Calculated properties

Calculations on a near-interface O vacancy with 2 Y replacing 2 adjacent Hf, for monoclinic HfO₂(001) on amorphous SiO₂ (0.2 Å into the monoclinic HfO2 from interface 1) with r2SCAN (remark: one site in one model; the defect moves or rebonds away from this site; not checked against measurements) yield a passivation reaction energy (negative if exothermic) exchanging atoms with hcp Y and hcp Hf (Fermi level at mid-gap of monoclinic HfO2) of -0.32 eV.